DFT results

formula & space group & case & functional & remark & m_e* [mₑ] \\
\hline
K2SnGeCl6 & Pm, #6 & (100)-plane biaxial strain: -0.75% & LAK & - & 1.96 \\
SnGeSi2O8 & Pmmm, #47 & - & GGA-PBEsol & - & 0.29 \\
monoclinic GaAlO3 & C2/m & - & LDA & - & 0.34 \\
TeSi3O8 & C2, #5 & - & GGA-PBEsol & doubtful & 4.41 \\
Ga3Al2N5 & I-4m2, #119 & - & GGA-PBEsol & - & 0.23 \\
CsGeI2Br & P4/mmm, #123 & - & r2SCAN+D3(BJ) & - & 0.08 \\
defect chalcopyrite ZnGa2Se4 & - & - & GGA-PBE & - & 0.13 \\
orthorhombic Ba2SiO4 & Pnma, #62 & (010)-plane biaxial strain: +1.5% & GGA-PBEsol & - & 0.54 \\